| compound | space group | system | method | remark | result |
|---|---|---|---|---|---|
| Sc3As2S | Immm, no. 71 | -3% equibiaxial strain in (100) | HSE06 | without LO-TO splitting | highest zone-center phonon 330 cm-1 |
| Y2S2Se | Immm, no. 71 | - | LDA | - | electron effective mass 0.42 m_e |
| AlCo2Si2 | P-3m1, no. 164 | (10-10) plane strained biaxially by +1.5%, remaining dimensions unchanged | HSE12s | - | theoretical band gap 0.0 eV |
| Mg3BaO4 | Cmmm, no. 65 | - | BEEF-vdW | - | electron effective mass 0.30 m_e |
| Pb3Rh5 | Cmmm, no. 65 | - | HSE06 | - | lowest optical phonon at the zone centre (negative if imaginary) 71.51 cm⁻¹ |
| MgZnCd2Te4 | Cm | -3% biaxial strain in the (010) plane | DD-r2SCANH | - | theoretical band gap 2.2 eV |
| Sr4Sb2O | I4mm, no. 107 | - | LDA | doubtful | volume 29 Å³/atom |
| Ti2HfN2 | Immm, no. 71 | at 2.5 GPa | vdW-DF3-opt2 | - | volume 12 Å³/atom |